Simulation summary

* In₃PAsSb (space group P3m1), (112̄0) surface, 6.6 Å slab: HSEsol theoretical minimum direct band gap 1.203 eV
* LiSnSb (space group Cmc2₁), (100) surface, 8.5 Å slab: PBE theoretical minimum direct band gap 0.714 eV